In2Ga3AlN6 [P3m1] by SevenNet-0 (machine-learned potential) → shear modulus (Hill average) 70.68 GPa, Young's modulus (Hill average) 185.2 GPa, elastic constant C11 262.1 GPa, elastic constant C12 119.9 GPa, elastic constant C13 99.21 GPa, elastic constant C33 300.6 GPa
LaSb3O8 [Cm] by MACE-MPA-0 (machine-learned potential) → volume 13.8 Å³/atom
Li-Zn compound LiZn [I41/amd] by PBE+D3(BJ) → density of states within about 0.4 eV of the Fermi level 0.302 states/eV per atom
KLaZr2O6 [Pmm2] by r²SCAN → energy of formation -3.49 eV/atom
SbVTe4, sheet, +3% uniaxial strain in its plane, at right angles to a shortest lattice vector by GGA-PBE → lattice constant a 3.708 Å, lattice constant b 7.546 Å, mean distance to the nearest neighbour 2.779 Å, height between the outermost atoms 3.416 Å, shortest distance from Te to its first shell of neighbours 2.726 Å, longest distance from Te to its first shell of neighbours 3.035 Å
SnSi2 (tin silicide) [P3m1] by r²SCAN → volume 24.5 Å³/atom
ZrNbN2 (zirconium niobium nitride) [P4/mmm], +1% biaxial strain in the (001) plane by GGA-PBE → density of states within about 0.2 eV of the Fermi level 0.468 states/eV per atom, energy relative to the unstrained cell 4.043 meV/atom, mean in-plane stress, positive in tension 5.739 GPa
Pb4HgS4Se [Cm] by HSE06@PBE → calculated band gap 1.01 eV